PBEsol+U gives zinc aluminate spinel (No. 227) (+2.4% equibiaxial strain in (001), other strain components zero) a calculated band gap of 3.91 eV. DFT-PBE gives MgSnO3 (magnesium metastannate) (No. 62) a volume of 11.4 Å³/atom. DFT-PBE gives LaTaO4 (lanthanum orthotantalate) (No. 115) (remark: doubtful: it includes the strain energy of another functional's geometry) an energy of formation of -2.84 eV/atom. MACE-MPA-0 (machine-learned potential) predicts that potassium lithium tantalum oxide (KLiTa2O6) (No. 25) (under uniaxial strain of -1.6% in the [010] direction) has an energy relative to the unstrained cell of 2.984 meV/atom and a uniaxial stress, positive in tension of -4.584 GPa. DFT-PBEsol predicts that InGa2N2Sb (No. 44) (under biaxial strain of -1% in the (001) plane) has a lattice constant a of 3.154 Å, a lattice constant b of 12.05 Å, a lattice constant c of 5.303 Å, a density of 6.658 g/cm³, a mean distance to the nearest neighbour of 2.147 Å and a shortest distance from Ga to its first shell of neighbours of 1.912 Å. GW (G0W0@PBE) predicts that TiO2 (P42/mnm) (on the lattice of SnO2) has a calculated band gap of 2.47 eV. In the lab, unstrained TiO2 (phase not stated) shows a band gap of 3.03 eV (0 K). DFT-PBE gives KNbO3 (potassium niobium oxide) (No. 99) (under biaxial strain of -1.6% in the (001) plane) (remark: doubtful) a mean in-plane stress, positive in tension of -2.379 GPa. DFT-PBEsol gives wurtzite cadmium(II) sulfide (No. 186) (under biaxial strain of -1% in the (0001) plane) a strain normal to the (0001) plane of 0.938 %.